r²SCAN+rVV10 predicts that monoclinic Na2CdGe2Se6 (Cc, No. 9) has a bulk modulus of 26 GPa. r²SCAN+rVV10 gives two-layer pseudowollastonite (calcium metasilicate) a formation energy per atom of -3.30 eV atom⁻¹. Measurements on CaSiO3 (C2/c) find a formation enthalpy of -377.4 kcal/mol (α (pseudowollastonite), 298 K). DFT (r2SCAN) predicts that Li2MgTiO4 (I-42m) has an energy of the self-trapped electron level below the conduction band edge of 1.87 eV, an energy gain on self-trapping of an excess electron of 0.79 eV and an electron self-trapping energy at a metal or metalloid site of 0.79 eV. DFT (r2SCAN) predicts that the (310) surface plane of tetragonal Ta3Ga2 (P4/mbm, No. 127) has an E_surf of 2.61 J/m². DFT (r2SCAN) predicts that the (101) surface plane of tetragonal SrIrAl4Si2 (P4/mmm, No. 123) has an E_surf of 1.17 J/m². hybrid DFT (HSE06) predicts that CsYS2 (R-3m) has a computed minimum direct energy gap of 3.69 eV. DFT (r2SCAN) gives LaCd3As3 (Cmcm) (elements: metals) a lowest antisite pair formation energy of 1.64 eV. r²SCAN+rVV10 predicts that monoclinic TiGeTe4 (P2/m, No. 10) has a volume of 28.3 Å³ per atom. r²SCAN+rVV10 predicts that tetragonal FeGa (P4/mmm, No. 123) has a computed band gap of 0.00 eV. r²SCAN+rVV10 gives tetragonal Na3Mg2F7 (I4/mmm, No. 139) a formation energy per atom of -3.40 eV atom⁻¹. DFT (r2SCAN) gives HfTa5C6 (C2/m) a computed band gap of 0.00 eV. r²SCAN+rVV10 gives monoclinic CrNbSe4S (P2_1/m, No. 11) a mass per unit volume of 5.57 g/cm^3, a decomposition energy (negative if stable) of -12 meV per atom, an energy of cohesion of 4.31 eV atom⁻¹ and an electronic DOS g(E_F) of 0.26 per eV per atom. DFT (r2SCAN) gives Mg15Zn (P-6m2) a volume of 21.9 Å³ per atom. DFT (r2SCAN) predicts that the (310) surface plane of tetragonal ThAl12 (I4/mmm, No. 139) has an E_surf of 1.06 J/m². DFT (r2SCAN) gives Pm2Eu (I4/mmm) a mass per unit volume of 6.68 g/cm^3, a decomposition energy (negative if stable) of 11 meV per atom and an electronic DOS g(E_F) of 1.20 per eV per atom. DFT (r2SCAN) gives the (01-15) surface plane of rhombohedral Mg4NiRh3 (R-3m, No. 166) (spin-paired calculation) an E_surf of 1.78 J/m².